Computed values

1. PdGe₂ (palladium germanide) (Fm3̄m, No. 225): r2SCAN meta-GGA (remark: without LO-TO splitting) highest optical phonon frequency at Γ 169 cm-1
2. Y(HCO₂)₃ (R3m, No. 160): HSE06 hybrid DFT high-frequency dielectric constant ε_∞ 2.86, refractive index (RI) 1.69, birefringence δ 0.014, below-bandgap Fresnel reflectance 0.066, electronic polarizability 11.2 Å³ per formula unit